Calculated properties

In experiments on CaWO4 (I41/a), the longitudinal speed of sound is 4.553 km/s (tetragonal, 295 K, Hill average of measured adiabatic single-crystal elastic constants), the transverse speed of sound is 2.466 km/s (tetragonal, 293 K, Hill average of measured adiabatic single-crystal elastic constants) and the Debye temperature is 348.1 K (tetragonal, 295 K, from elastic constants, Hill average of single-crystal elastic constants). r2SCAN, from the elastic constants predicts that scheelite CaWO₄ has a vL (polycrystal) of 4.70 km/s, a transverse elastic wave velocity vt of the polycrystalline material of 2.50 km/s and a Debye characteristic temperature from elastic data of 351 K.